Calculated properties

Q: What does transition-state theory on rev-vdW-DF2//r2SCAN+rVV10 give for the reaction O-H* + SiH3Cl → O-SiH3* + HCl on amorphous HfO2 film surface with an areal OH density of 6.7/nm² (A = 1.19 nm², P = 10 Pa) (remark: not checked against measurements; one patch of a glass that a learned potential made; other bonds change too)?
A: The EA (Arrhenius) for volatile product desorption at 250 °C is 0.27 eV and the log10[k_des(product) (s⁻¹)] at 250 °C is 12.6.

Task: estimate the transition-state theory on ωB97M-V//r2SCAN+rVV10 result for the reaction C2F3O2* + H2O → CF3COOH + OH* at a full inhibitor layer of CF3COOH (bound by CF3COOH + OH* → C2O2F3* + H2O; 3.4 per nm²) on amorphous SiO2 film surface with an areal OH density of 4.1/nm² (A = 1.45 nm², P = 10 Pa) (remark: r2SCAN+rVV10 missed its lab check on layers' densities and losses; one patch of a glass that a learned potential made; the slab has a lower form; with estimated vibrations).
Answer: EA (Arrhenius) for volatile product desorption at 250 °C 0.70 eV and log10[k_des(product) (s⁻¹)] at 250 °C 10.5